Within r²SCAN, hafnium titanium gold boride (Hf<sub>2</sub>TiAu<sub>2</sub>B<sub>4</sub>) [Immm] is found to have a modulus of elasticity in shear of 144 GPa and a Young's modulus of 353 GPa. calcium monoselenide (CaSe) [P6<sub>3</sub>/mmc] was studied in r²SCAN, where its modulus of elasticity in shear equals 34 GPa and its Young's modulus equals 83 GPa. Within r²SCAN, Mg<sub>4</sub>HfSn<sub>4</sub>GeF<sub>30</sub> [P1] is found to have a modulus of elasticity in shear of 25 GPa and a Young's modulus of 55 GPa. Within r²SCAN+rVV10, Rb3CuO2 [P41212] is found to have a modulus of elasticity in shear of 12 GPa and a Young's modulus of 31 GPa. RhSiAsP [P2<sub>1</sub>] was studied in r²SCAN, where its modulus of elasticity in shear equals 90 GPa and its Young's modulus equals 224 GPa. Within r²SCAN, calcium aluminum zirconium nitride (Ca<sub>2</sub>AlZr<sub>3</sub>N<sub>4</sub>) [P6<sub>3</sub>/mmc] is found to have a modulus of elasticity in shear of 75 GPa and a Young's modulus of 190 GPa. Na<sub>5</sub>WSbSe<sub>8</sub> [Pnc2] was studied in r²SCAN+rVV10, where its modulus of elasticity in shear equals 8 GPa and its Young's modulus equals 21 GPa. Within r²SCAN, Nb10O23 [C2/m] is found to have a modulus of elasticity in shear of 64 GPa and a Young's modulus of 174 GPa.